According to PBEsol, Cd₃HgSn₄S₄ (#8) (+2% [001] uniaxial strain, lateral dimensions fixed) has a density of states within about 0.4 eV of the Fermi energy of 0.236 states/eV per atom, a ΔE vs. the undeformed cell of 1.704 meV atom⁻¹ and a tension-positive uniaxial stress of 1.046 GPa.
According to HSE06, RuSi₂ (#123) has a density of states within about 0.2 eV of the Fermi energy of 0.229 states/eV per atom and an average Fermi velocity of 4.231 10⁵ m/s.
According to r2SCAN, BaCa₃Sn₈ (#155) has a theoretical energy band gap of 0.0 eV.
According to r2SCAN, Mg₅ZnO₆ (#187) has a length of lattice vector a of 3.477 Å, a c lattice constant of 12.62 Å, a ρ_calc of 3.556 g/cc, an average nearest-neighbor distance of 2.008 Å, a shortest O–neighbor distance in the first coordination shell of 2.008 Å and a longest center-to-vertex distance in the O coordination polyhedron of 2.142 Å.
At the PBEsol level, LaCu₂Ga₃ (#191) ((101̄0) biaxial strain, ε = -1.6%) (remark: doubtful) shows a ΔE vs. the undeformed cell of 4.751 meV atom⁻¹.
At the PET-OMat-S (machine-learned potential) level, C15 NbCr2 (Fd-3m) (+1.2% uniaxial strain along [110]) (remark: without LO-TO splitting) shows a maximum zone-center phonon frequency (no LO-TO splitting) of 388 cm⁻¹.
According to SOGGA11, Ga₂InNAs₂ (#8) has a density of states within about 0.4 eV of the Fermi energy of 0.108 states/eV per atom.
According to r2SCAN, LaAu₅F₈ (#119) has a hole effective mass (harmonic mean over directions) of 1.860 m_0.
According to MS0, Hf₂CrIn (#65) has a theoretical energy band gap of 0.0 eV.
According to LDA, Ti₄Zr₄Bi₃Sb (#38) (remark: doubtful: it includes the strain energy of another functional's geometry) has a ΔEf of -0.3 eV/atom.
According to optPBE-vdW, GaNbO4 (C2/m) has a theoretical energy band gap of 3.6 eV.
At the PET-MAD-S 1.6 (machine-learned potential) level, In₃PSb₂ (#119) shows an elastic modulus C44 of 31.02 GPa, a νH of 0.295, a HV (empirical estimate) of 3.515 GPa, a longitudinal sound velocity vl (polycrystalline) of 3.847 km/s, a transverse acoustic velocity vT in polycrystalline form of 2.073 km/s and a ΘD (elastic) of 217.9 K.
According to optPBE-vdW, Zn₂SbBr (#122) has a ΔEf of -0.4 eV/atom.
At the r2SCAN+SOC level, Ta₄N₃ (#139) shows a density of states within about 0.2 eV of the Fermi energy of 0.270 states/eV per atom.
At the optB86b-vdW level, In₂Sn (#12) (remark: doubtful) shows a density of states within about 0.2 eV of the Fermi energy of 0.444 states/eV per atom.
According to DSH, LiYTe₂ (#166) has a theoretical direct gap Eg,dir of 2.994 eV.
At the LDA level, Ag₂InBSe₄ (#82) (remark: without LO-TO splitting) shows a maximum zone-center phonon frequency (no LO-TO splitting) of 545 cm⁻¹.
According to HSE06, MgSiF6 (Fm-3m) has a ΔEf of -3.5 eV/atom.
According to HSE06, RbNaZnO2 (I4mm) (remark: doubtful) has a hole effective mass (harmonic mean over directions) of 2.207 m_0.
According to PBEsol, Tl3BiS4 (I4/mmm) has an elastic modulus C33 of 71.39 GPa, an elastic modulus C44 of 12.64 GPa, a νH of 0.356, a longitudinal sound velocity vl (polycrystalline) of 3.089 km/s, a transverse acoustic velocity vT in polycrystalline form of 1.460 km/s and a ΘD (elastic) of 168.5 K.
According to HSE06, RhPt₄Au₄ (#139) has an atomic volume of 16 Å³/atom.
At the PET-OMat-S (machine-learned potential) level, Cu₃AsS₄ (#215) (uniaxial strain ∥ [110]: +2%) shows a ΔE vs. the undeformed cell of 1.595 meV atom⁻¹ and a tension-positive uniaxial stress of 1.403 GPa.
At the HSE06 level, TiTaGaC (#164) ((0001) biaxial strain, ε = +3%) shows a density of states within about 0.2 eV of the Fermi energy of 0.275 states/eV per atom, a ΔE vs. the undeformed cell of 28.80 meV atom⁻¹ and a mean in-plane stress σ∥ (positive = tensile) of 10.30 GPa.
At the PBEsol level, AgInSiS₄ (#82) shows a directionally averaged long-wavelength refractive index of 2.601.